First-principles data

When the reaction cyclo[CH(Si)CHCHCHCH]* → (Cp)* + Si* on Ni-terminated δ-Ni2Si(100) (axes b < a < c) is calculated with harmonic transition-state theory on r2SCAN+rVV10//rev-vdW-DF2 (remark: the same calculation in rev-vdW-DF2 missed its lab check on barriers), the log10 of the forward rate coefficient in s⁻¹ at 200 °C is 5.4, the log10 of the forward rate coefficient in s⁻¹ at 300 °C is 6.9 and the log10 of the forward rate coefficient in s⁻¹ at 400 °C is 7.9. When SiCH3* + H* → CH4* + Si* on the silicon-terminated (10-12) surface of TaSi2 is calculated with harmonic transition-state theory on rev-vdW-DF2 (remark: this method missed its lab check on barriers), the base-10 logarithm of the per-site forward rate constant in s⁻¹ at 200 °C and unit coverages is -9.9, the base-10 logarithm of the per-site forward rate constant in s⁻¹ at 300 °C and unit coverages is -5.8, the base-10 logarithm of the per-site forward rate constant in s⁻¹ at 400 °C and unit coverages is -2.9 and the common logarithm of the rate constant of the back reaction in s⁻¹ per site, at 300 °C and unit coverages is -3.5. We ran harmonic transition-state theory on RPBE//rev-vdW-DF2 on the reaction Ru(dmpd)2* + H* → Ru(dmpd)* + Hdmpd* on Ru(10-11) (Hdmpd: 2,4-dimethyl-1,3-pentadiene, dmpd: 2,4-dimethylpentadienyl) (remark: the path may rise further; only an estimate, as no saddle converged) and found that its base-10 logarithm of the per-site forward rate constant in s⁻¹ at 200 °C and unit coverages is 0.2, its base-10 logarithm of the per-site forward rate constant in s⁻¹ at 300 °C and unit coverages is 2.4, its base-10 logarithm of the per-site forward rate constant in s⁻¹ at 400 °C and unit coverages is 3.9 and its common logarithm of the rate constant of the back reaction in s⁻¹ per site, at 300 °C and unit coverages is -22.5. When the reaction Ni(acac)2* + O* → Ni(CH3C(O)CHC(CH2)O)(acac)* + OH* on Ni(111) (acac: acetylacetonate) is calculated with harmonic transition-state theory on r2SCAN+rVV10//rev-vdW-DF2 (remark: the same calculation in rev-vdW-DF2 missed its lab check on barriers; its magnetic state may differ from rev-vdW-DF2's; the barrier may be too low, as DFT didn't follow the whole path), the base-10 logarithm of the per-site forward rate constant in s⁻¹ at 200 °C and unit coverages is 10.0, the base-10 logarithm of the per-site forward rate constant in s⁻¹ at 300 °C and unit coverages is 10.6, the base-10 logarithm of the per-site forward rate constant in s⁻¹ at 400 °C and unit coverages is 11.0 and the common logarithm of the rate constant of the back reaction in s⁻¹ per site, at 300 °C and unit coverages is 4.5. We ran harmonic transition-state theory on rev-vdW-DF2 on the H-transfer step from adsorbed CH3CH(CH3)NC(CH3)NC(CH2)CH3 to the Cu(111) surface, CH3CH(CH3)NC(CH3)NC(CH2)CH3* → CH3CH(CH2)NC(CH3)NC(CH2)CH3* + H* (remark: this method missed its lab check on barriers) and found that its log10 of the forward rate coefficient in s⁻¹ at 200 °C is -0.1, its log10 of the forward rate coefficient in s⁻¹ at 300 °C is 2.1, its log10 of the forward rate coefficient in s⁻¹ at 400 °C is 3.6 and its common logarithm of the rate constant of the back reaction in s⁻¹ per site, at 300 °C and unit coverages is 7.4. We ran harmonic transition-state theory on rev-vdW-DF2 on the splitting of adsorbed SiBr2I into adsorbed SiBrI and one bromine adatom on the silicon-terminated (210) face of HfSi (axis lengths b < c < a) (remark: this method missed its lab check on barriers) and found that its log10 of the forward rate coefficient in s⁻¹ at 200 °C is 11.8, its log10 of the forward rate coefficient in s⁻¹ at 300 °C is 12.0, its log10 of the forward rate coefficient in s⁻¹ at 400 °C is 12.1 and its common logarithm of the rate constant of the back reaction in s⁻¹ per site, at 300 °C and unit coverages is 7.8. We ran harmonic transition-state theory on optB88-vdW//rev-vdW-DF2 on the reaction W(N(CH3)2)2* + H* → W(N(CH3)2)* + HN(CH3)2* on Si-terminated tetragonal WSi2(112) (remark: the same calculation in rev-vdW-DF2 missed its lab check on barriers; only an estimate, as no saddle converged) and found that its base-10 logarithm of the per-site forward rate constant in s⁻¹ at 200 °C and unit coverages is -0.5, its base-10 logarithm of the per-site forward rate constant in s⁻¹ at 300 °C and unit coverages is 2.1, its base-10 logarithm of the per-site forward rate constant in s⁻¹ at 400 °C and unit coverages is 4.0 and its common logarithm of the rate constant of the back reaction in s⁻¹ per site, at 300 °C and unit coverages is 5.0. We ran harmonic transition-state theory on RPBE//rev-vdW-DF2 on the H-transfer step from adsorbed N(CH3)3 to the Pt(111) surface, N(CH3)3* → CH3N(CH2)CH3* + H* and found that its log10 of the forward rate coefficient in s⁻¹ at 200 °C is 11.1, its log10 of the forward rate coefficient in s⁻¹ at 300 °C is 11.8, its log10 of the forward rate coefficient in s⁻¹ at 400 °C is 12.3, its common logarithm of the rate constant of the back reaction in s⁻¹ per site, at 300 °C and unit coverages is 11.1 and its log10 of the fraction of gas-phase collisions with the surface that lead to reaction at 300 °C is -4.6.